First-principles data

An O atom (bonded to 1 In, 1 Ga and 1 Zn at 1.85 to 2.21 Å) in low-density a-InGaZnO₄ model with ρ = 5.24 g·cm⁻³ (pristine structure from quench run 1) was studied in r2SCAN with semicore states (remark: such values missed their lab check; a learned potential made the glass), where its quadrupole coupling C_Q of ¹⁷O equals 4.97 MHz.
An O atom (bonded to 1 In and 3 Zn at 1.97 to 2.14 Å) in amorphous InGaZnO_x (In/Ga/Zn molar ratio 2/1/3) (pristine structure from quench run 1) was studied in LAK on r2SCAN geometries (remark: such values missed their lab check; a learned potential made the glass), where its quadrupole coupling C_Q of ¹⁷O equals -2.45 MHz.
An O atom (bonded to 1 In and 2 Ga at 1.81 to 2.18 Å) in amorphous InGaZnO_x (In/Ga/Zn molar ratio 2/2/1) (pristine structure from quench run 1) was studied in HSE06 on r2SCAN geometries (remark: such values missed their lab check; a learned potential made the glass), where its quadrupole coupling C_Q of ¹⁷O equals 6.30 MHz.
An O atom (bonded to 2 In and 2 Ga; 3.37 Å from the defect) at an O vacancy (charge 0; the missing O was bonded to 1 In and 2 Ga; nearest metals Ga at 1.6 Å, In at 1.6 Å, Ga at 2.7 Å, Ga at 3.0 Å and In at 3.2 Å) in amorphous In-Ga oxide (In:Ga = 1:1) was studied in DFT (r2SCAN) (remark: such values missed their lab check; a learned potential made the glass), where its quadrupole coupling C_Q of ¹⁷O equals 2.47 MHz and its field-gradient asymmetry η equals 0.81.
An O atom (bonded to 4 In; 3.16 Å from the defect) at an O vacancy (charge +2; the missing O was bonded to 1 In and 3 Zn; nearest metals Zn at 2.2 Å, Zn at 2.6 Å, In at 2.7 Å, Zn at 2.7 Å and Zn at 3.3 Å) in amorphous InGaZnO_x (In/Ga/Zn molar ratio 3/1/1) was studied in LAK on r2SCAN geometries (remark: such values missed their lab check; a learned potential made the glass), where its quadrupole coupling C_Q of ¹⁷O equals -3.16 MHz.
Within HSE06 on r2SCAN geometries, an O atom (bonded to 2 In and 1 Ga at 1.84 to 2.19 Å) in a-In-Ga-O (cation ratio In:Ga = 2:1) (pristine structure from quench run 1) (remark: such values missed their lab check; a learned potential made the glass) is found to have a quadrupole coupling C_Q of ¹⁷O of 5.55 MHz.
An O atom (bonded to 3 In and 1 Zn; 2.80 Å from the defect) at interstitial H (charge +1; as a hydroxyl; nearest metals Zn at 2.2 Å, In at 2.6 Å, In at 2.7 Å, In at 2.8 Å and In at 2.9 Å) in amorphous In-Ga-Zn oxide (In:Ga:Zn = 10:1:1) was studied in DFT (r2SCAN) (remark: such values missed their lab check; a learned potential made the glass), where its quadrupole coupling C_Q of ¹⁷O equals -2.33 MHz and its field-gradient asymmetry η equals 0.54.
Within r2SCAN with semicore states, an O atom (bonded to 3 Ga at 1.85 to 1.88 Å) in Ga₂O₃ in the amorphous phase (pristine structure from quench run 3) (remark: such values missed their lab check; a learned potential made the glass) is found to have a quadrupole coupling C_Q of ¹⁷O of 5.85 MHz.